Crystal, System, Theory, Remark, Defect relaxation volume in charge state +2 at EF = E_VBM [Å³], Defect relaxation volume in charge state +2 at EF = E_CBM [Å³]
m-hafnium(IV) oxide, "Li interstitial complexed with a substitutional La impurity at the Hf site, lowest-energy structure taken separately for each charge", DD-r2SCAN, not checked against measurements, 13.5, 16.0